Crystal & Case & Method & Remark & Result \\
\hline
vacant As site near the interface of Al$_{2}$O$_{3}$ with As-terminated GaAs(001) & 6.5 Å into the GaAs from interface 1, the upper As-terminated (001) face of GaAs against Al2O3, at a site bonded to 4 Ga & HSE06 & one site in one model & net spin polarization N↑ − N↓ in charge state -1 0.00 μ_B; shortest Ga-Ga distance across the vacancy in charge state -1 2.62 Å \\
Ga dangling bond (backed by three N) after Br addition, near the interface of SiO$_{2}$ on the polar faces of GaN & in the GaN, 0.7 Å away from interface 1 with SiO$_{2}$, gallium face (0001) & HSE06 & one site in one model; the passivant doesn't stay bonded at the defect; the defect moves or rebonds away from this site; its depth differs with its charge & net spin polarization N↑ − N↓ in charge state -2 0.00 μ_B; length of the shortest bond formed by the Br atom, with Ga, charge state -2 2.307 Å; IAO charge of the Br atom, charge state -2 -0.13 e \\
O vacancy with added Cl near the amorphous HfO$_{2}$/amorphous SiO$_{2}$ interface & distance from interface 1 into the amorphous HfO$_{2}$: 0.3 Å & HSE06 & one site in one model & net spin polarization N↑ − N↓ in charge state +1 0.00 μ_B; length of the shortest bond formed by the Cl atom, with Si, charge state +1 2.073 Å; IAO charge of the Cl atom, charge state +1 -0.18 e \\
C-site vacancy in the interface region of SiO$_{2}$ on a 4H-SiC(1$\bar{1}$00) substrate & 4H-SiC side of interface 2, depth 3.8 Å, site with 4 Si neighbors & HSE06 & one site in one model & net spin polarization N↑ − N↓ in charge state +1 1 μ_B; shortest Si-Si distance across the vacancy in charge state +1 3.03 Å; largest atomic Hirshfeld spin population, on Si, charge state +1 0.24 μ_B \\
an O vacancy with added NH near the interface of amorphous HfO2 on monolayer WS2 & 1.1 Å into the amorphous HfO2 from interface 1 & HSE06+D3(BJ) & one site in one model & net spin polarization N↑ − N↓ in charge state 0 0.00 μ_B \\
interstitial O near the a-HfO$_{2}$/a-InGaZn$_{4}$O$_{7}$ interface & in a-InGaZn$_{4}$O$_{7}$, 5.1 Å from interface 2, bonded to 2 Ga + 2 Zn for q = 0 and 2 Ga + 2 Zn for q = -2 & HSE06 & one site in one model; the defect moves or rebonds away from this site & net spin polarization N↑ − N↓ in charge state 0 0.00 μ_B; length of the shortest bond formed by the O atom, with Ga, charge state 0 1.915 Å; IAO charge of the O atom, charge state 0 -0.98 e \\
As on Ga's site with added H near the interface of Al2O3 on As-terminated In0.5Ga0.5As(001) & 5.5 Å into the In$_{0.5}$Ga$_{0.5}$As from its upper (001) interface with Al$_{2}$O$_{3}$, arsenic-terminated (interface 1) & HSE06 & one site in one model & net spin polarization N↑ − N↓ in charge state -1 0.00 μ_B \\